Calculated properties

- In-Ga-Zn oxide (amorphous, 2:1:1 metal atomic ratio), O atom (bonded to 2 In and 1 Zn at 1.98 to 2.09 Å), quenched structure 2, no defects: r2SCAN (remark: such values missed their lab check; a learned potential made the glass) ¹⁷O C_Q 3.82 MHz, electric field gradient asymmetry parameter 0.79
- atomic C overlayer on the Al-terminated γ-TiAl(110) surface, in-plane cell area 1.37 nm²: rev-vdW-DF2 (remark: not checked against measurements; a forced packing, past saturation) average formation energy per adsorbate at a coverage of 12.4 nm⁻², relative to gas-phase CH4 and H2 2.02 eV
- IrAl in Pm-3m, interstitial Cl atom, ground-state configuration, Cl adjacent to 2 Al and 2 Ir: r2SCAN (remark: the real crystal is probably full of vacancies, unlike this ideal one) d_min(Cl-Al) 2.08 angstrom, d_min(Cl-Ir) 2.17 angstrom, Cl offset from the nearest ideal Ir position 1.67 angstrom
- reaction Ru(tmm)(CO)3* → Ru(CO)3* + tmm* on Ru(0001) precovered with 3.8 NH per nm², 1.59 nm² cell, tmm: trimethylenemethane: rev-vdW-DF2 (remark: the barrier may be too high, as the path starts above the reactants' lowest state; DFT didn't follow the whole path) length of the breaking Ru-C bond in the transition state 2.19 angstrom, rigid-slab imaginary frequency at the first-order saddle point, given as a positive number 127 cm⁻¹, net Bader charge of the adsorbate at the transition state -1.21 e, ZPVE correction to the forward barrier height -0.04 eV